crystal & system & functional & remark & result \\
\hline
adsorbate-free wurtzite-type ZnO(10-10) & surface Zn atom (bonded to 3 O, and to F of the adsorbate; level with the adsorbate-free surface's top heavy atom; Zn-O 1.89 to 2.02 Å, Zn-adsorbate F 2.07 Å) beside reacted HF (split into F (on Zn) and H (on O)), coverage 0.75 per nm² & r2SCAN ΔSCF on r2SCAN+rVV10 geometries & its lab check passed, but had no case like this; its calibration, in a metal, may not carry over; other products may be lower & binding energy Eb of the zinc 2p3/2 level with respect to the vacuum level of the surface without adsorbates (calibrated to one measured line) 1026.39 eV \\
rutile SnO2(110) hydroxylated to 4.7 terminal OH and 4.7 bridging OH per nm² & Zn atom (in HOZn; bonded to O, and to 2 O of the surface) of the adsorbed product of the step O-ZnEt* + H2O → O-Zn(OH)* + C2H6 (earlier: ZnEt2 binds at O-H and loses Et as C2H6), coverage 0.78 per nm² & PBEsol ΔSCF on r2SCAN+rVV10 geometries & its lab check passed, but had no case like this; its calibration, in a metal, may not carry over; the product may have lower forms & binding energy Eb of the zinc 2p3/2 level with respect to the vacuum level of the surface without adsorbates (calibrated to one measured line) 1027.32 eV \\
bare zinc-blende ZnS(110) & surface Zn atom (bonded to 3 S, and to Cl and Hf of the adsorbate; 0.5 Å below the adsorbate-free surface's top heavy atom) beside intact adsorbed HfCl4, coverage 0.82 per nm² & r2SCAN ΔSCF on r2SCAN+rVV10 geometries & its lab check passed, but had no case like this; its calibration, in a metal, may not carry over & binding energy Eb of the zinc 2p3/2 level with respect to the vacuum level of the surface without adsorbates (calibrated to one measured line) 1027.56 eV \\
pristine Co(0001) & Zn atom (in C2H5Zn; bonded to C, and to 3 Co of the surface) of the adsorbed product of the step ZnEt2 → ZnEt* + Et*, coverage 1.19 per nm² & RPBE ΔSCF on r2SCAN+rVV10 geometries & its lab check passed, but had no case like this; its calibration, in a metal, may not carry over; the product may have lower forms & BE(Zn 2p3/2) relative to the Fermi edge with single-line experimental calibration 1021.13 eV \\
Ge(100)-2×1 surface saturated with H–Ge–Ge–OH dimers, all oriented the same way within a row & Zn atom (in C2H5Zn; bonded to C, and to 2 O of the surface) of the adsorbed product of the step O-H* + ZnEt2 → O-ZnEt* + C2H6, coverage 0.78 per nm² & PBEsol ΔSCF on r2SCAN+rVV10 geometries & its lab check passed, but had no case like this; its calibration, in a metal, may not carry over; the product may have lower forms & binding energy Eb of the zinc 2p3/2 level with respect to the vacuum level of the surface without adsorbates (calibrated to one measured line) 1026.55 eV \\
amorphous InGaZnO4 surface at a coverage of 6.9 OH per nm² & surface Zn atom (bonded to 4 O; 2.6 Å below the adsorbate-free surface's top heavy atom) beside the adsorbed product of the step O-H* + O-ZrCl3* → (O)2ZrCl2* + HCl (earlier: ZrCl4 binds at O-H and loses Cl as HCl), coverage 0.86 per nm² & r2SCAN ΔSCF on r2SCAN+rVV10 geometries & its lab check passed, but had no case like this; one small patch, and a learned potential made the glass; the surface is metastable, as it has a lower form; its calibration, in a metal, may not carry over; the product may have lower forms & binding energy Eb of the zinc 2p3/2 level with respect to the vacuum level of the surface without adsorbates (calibrated to one measured line) 1026.03 eV \\
bare InAs (110) substrate & Zn atom (in C2H5Zn; bonded to C, and to As of the surface) of the adsorbed product of the step ZnEt2 → ZnEt* + Et*, coverage 0.64 per nm² & PBEsol ΔSCF on r2SCAN+rVV10 geometries & its lab check passed, but had no case like this; its calibration, in a metal, may not carry over; the product may have lower forms & binding energy Eb of the zinc 2p3/2 level with respect to the vacuum level of the surface without adsorbates (calibrated to one measured line) 1027.10 eV \\